HSE06 predicts that a defect pair of a C interstitial and a substitutional vanadium impurity at the Si site in 4H-silicon carbide (4H polytype, charge +2, spin 1/2, on the quasi-cubic site of Si, about Cs symmetry, nucleus: Si with 4 C at 1.87 to 1.88 Å, 3.27 Å from the atom with the most spin, mean of 2 alike) (remark: the isotropic part lacks core polarization) has a Si-29 contact hyperfine constant of -20.3 MHz and a silicon-29 dipolar hyperfine coupling constant (A∥ − A_iso)/2 of -1.84 MHz. DD-PBE0 on HSE06 geometries gives a defect pair of a Na interstitial and a substitutional C impurity at the O site in α-quartz silica in P3_221 (charge 0, spin 1/2, about C1 symmetry, nucleus: Si with 3 O at 1.61 to 1.62 Å and 1 C at 1.82 Å, 1.82 Å from the atom with the most spin) (remark: the isotropic part lacks core polarization) a Si-29 contact hyperfine constant of 48.8 MHz and a silicon-29 dipolar hyperfine coupling constant (A∥ − A_iso)/2 of -1.29 MHz. DD-PBE0 on HSE06 geometries predicts that N on O's site next to Si on Zr's site in monoclinic ZrO2 in P21/c (charge +2, spin 1/2, on the O site with 3 Zr at a mean 2.09 Å, about C1 symmetry, nucleus: Si with 4 O at 1.71 to 1.79 Å and 1 N at 1.84 Å, part of the defect, 1.84 Å from the atom with the most spin) (remark: the isotropic part lacks core polarization) has a Si-29 contact hyperfine constant of 22.7 MHz and a silicon-29 dipolar hyperfine coupling constant (A∥ − A_iso)/2 of -0.77 MHz. r²SCAN on HSE06 geometries predicts that a defect pair of Ga at a substitutional site and Au at a substitutional site in Si (silicon) (charge 0, spin 1, about C3v symmetry, nucleus: Si with 3 Si at 2.34 to 2.36 Å and 1 Au at 2.42 Å, 2.42 Å from the atom with the most spin, mean of 3 alike) (remark: the ground state is unsure; the isotropic part lacks core polarization) has a Si-29 contact hyperfine constant of -43.1 MHz and a silicon-29 dipolar hyperfine coupling constant (A∥ − A_iso)/2 of -14.2 MHz. r²SCAN on HSE06 geometries predicts that a defect pair of a substitutional Hf impurity at the Si site and a substitutional Ge impurity at the Si site in beta-silicon nitride (charge -1, spin 1/2, about C1 symmetry, nucleus: Si with 4 N at 1.68 to 1.78 Å, 2.89 Å from the atom with the most spin, the higher in isotropic coupling's size of 2 such) (remark: this charge is never the stable one; the isotropic part lacks core polarization) has a Si-29 contact hyperfine constant of 0.14 MHz and a silicon-29 dipolar hyperfine coupling constant (A∥ − A_iso)/2 of -6.97 MHz. PBEsol on HSE06 geometries predicts that a Co interstitial in zinc-blende SiGe (an ordered alloy, charge +1, spin 1, about Td symmetry, nucleus: Si with 4 Ge at 2.40 to 2.44 Å and 1 Co at 2.45 Å, 2.45 Å from the atom with the most spin, mean of 4 alike) (remark: the isotropic part lacks core polarization) has a Si-29 contact hyperfine constant of -3.65 MHz and a silicon-29 dipolar hyperfine coupling constant (A∥ − A_iso)/2 of 1.70 MHz. PBEsol on HSE06 geometries gives a vacancy of O next to a vacancy of Si in ZrSiO4 in I41/amd (charge -1, spin 1/2, about C1 symmetry, nucleus: Si with 4 O at 1.62 to 1.63 Å, 3.74 Å from the atom with the most spin) (remark: this charge is never the stable one; the isotropic part lacks core polarization) a Si-29 contact hyperfine constant of -27.4 MHz and a silicon-29 dipolar hyperfine coupling constant (A∥ − A_iso)/2 of -3.17 MHz. r²SCAN on HSE06 geometries predicts that a defect pair of a Hf monovacancy and a Si antisite on the Hf site in hafnon (hafnium silicate) (charge 0, spin 1, about C1 symmetry, nucleus: Si with 4 O at 1.60 to 1.70 Å, 4.42 Å from the atom with the most spin) (remark: the isotropic part lacks core polarization) has a Si-29 contact hyperfine constant of 16.9 MHz and a silicon-29 dipolar hyperfine coupling constant (A∥ − A_iso)/2 of -0.47 MHz. DD-PBE0 on HSE06 geometries predicts that Ca on Al's site next to Si on Al's site in alpha-Al2O3 in R-3c (charge +1, spin 1/2, about C1 symmetry, nucleus: Si with 6 O at 1.80 to 1.84 Å, part of the defect, 5.28 Å from the atom with the most spin) (remark: the isotropic part lacks core polarization) has a Si-29 contact hyperfine constant of 0.17 MHz and a silicon-29 dipolar hyperfine coupling constant (A∥ − A_iso)/2 of -0.14 MHz. PBEsol on HSE06 geometries gives a defect pair of an O monovacancy and a substitutional Si impurity at the Hf site in HfZrO4 (HZO) in Pc (polar orthorhombic phase, Hf and Zr in alternate (001) planes, charge +1, spin 1/2, on the O site with 2 Hf and 2 Zr at a mean 2.19 Å, about C1 symmetry, nucleus: Si with 5 O at 1.72 to 1.87 Å, part of the defect, 3.79 Å from the atom with the most spin) (remark: this charge is never the stable one; the isotropic part lacks core polarization) a Si-29 contact hyperfine constant of -6.86 MHz and a silicon-29 dipolar hyperfine coupling constant (A∥ − A_iso)/2 of -0.37 MHz.